Calculated properties

NbMoCN (R3m, No. 160) (-3% biaxial (0001) strain at constant perpendicular cell length) was studied in PET-OMat-S (machine-learned potential), where its E_strain equals 39.32 meV/atom and its mean in-plane stress σ∥ (positive = tensile) equals -21.32 GPa.
Within PET-MAD-S 1.6 (machine-learned potential), Sr₂TiNbO₆ (Fm3̄m, No. 225) (+1.5% axial strain along [110] at fixed cross-section) is found to have an E_strain of 2.644 meV/atom and a uniaxial stress (+ tensile, − compressive) of 4.412 GPa.
C (R3̄m, No. 166) (+2% biaxial (0001) strain at constant perpendicular cell length) was studied in DFT-LDA, where its E_strain equals 26.43 meV/atom and its mean in-plane stress σ∥ (positive = tensile) equals 23.00 GPa.
β-Si₃N₄ (biaxially strained by +1.2% in the (0001) plane) was studied in MACE-MPA-0+D3(BJ) (machine-learned potential), where its E_strain equals 5.066 meV/atom and its mean in-plane stress σ∥ (positive = tensile) equals 6.404 GPa.
Cs₂CuF₆ (Fm3̄m, No. 225) (biaxially strained by -3% in the (001) plane) was studied in DFT (PBEsol) (remark: doubtful), where its E_strain equals 1.035 meV/atom.
wurtzite InN (biaxially strained by -3% in the (101̄0) plane) was studied in PET-OMat-S (machine-learned potential), where its E_strain equals 19.18 meV/atom and its mean in-plane stress σ∥ (positive = tensile) equals -6.415 GPa.
Within PBE+D3(BJ), HfPtSe4 (P2/m) (-1.2% biaxial strain in the (100) plane) is found to have an E_strain of 2.334 meV/atom and a mean in-plane stress σ∥ (positive = tensile) of -1.318 GPa.
Fe₃PtNi₈ (Pmmm, No. 47) (+3% biaxial (100) strain at constant perpendicular cell length) was studied in EAM (force field), where its E_strain equals 20.38 meV/atom and its mean in-plane stress σ∥ (positive = tensile) equals 8.834 GPa.
Within PET-OMat-S (machine-learned potential), ordered Sr₀.₅Ca₀.₅Mg₂ (P6₃mc, No. 186) (biaxially strained by -1.5% in the (0001) plane) is found to have an E_strain of 2.428 meV/atom and a mean in-plane stress σ∥ (positive = tensile) of -0.917 GPa.
Within PET-OMAD-S (machine-learned potential), SbNb₂AsO₁₀ (Pm, No. 6) (biaxially strained by +3.6% in the (001) plane) is found to have an E_strain of 30.25 meV/atom and a mean in-plane stress σ∥ (positive = tensile) of 10.03 GPa.
rutile MgF₂ (P4₂/mnm, No. 136) (-3.6% biaxial (001) strain at constant perpendicular cell length) was studied in PET-OMAD-S+D3(BJ) (machine-learned potential), where its E_strain equals 22.48 meV/atom and its mean in-plane stress σ∥ (positive = tensile) equals -10.11 GPa.
SrIn₂S₄ (Cccm, No. 66) ([010], [100] shear strain component = +3%) was studied in PET-OMat-S (machine-learned potential), where its E_strain equals 1.192 meV/atom and its shear component of the stress tensor equals 0.470 GPa.
Within PET-OMat-S (machine-learned potential), Ag₃Cu₃Sn₂ (Amm2, No. 38) (biaxially strained by -2% in the (010) plane) is found to have an E_strain of 3.768 meV/atom and a mean in-plane stress σ∥ (positive = tensile) of -1.605 GPa.
Within PET-OMAD-S+D3(BJ) (machine-learned potential), Sr₂TiSnO₆ (P4/mmm, No. 123) ([001], [100] shear strain component = +2.25%) is found to have an E_strain of 1.874 meV/atom and a shear component of the stress tensor of 2.163 GPa.
alpha-GeTe (biaxially strained by -1.6% in the (0001) plane) was studied in DFT (PBEsol), where its E_strain equals 4.504 meV/atom and its mean in-plane stress σ∥ (positive = tensile) equals -1.701 GPa.
Within PET-OMat-S (machine-learned potential), SnSi₅C₆ (R3, No. 146) (under uniaxial strain of -0.75% in the [11̄00] direction) is found to have an E_strain of 0.779 meV/atom and a uniaxial stress (+ tensile, − compressive) of -3.005 GPa.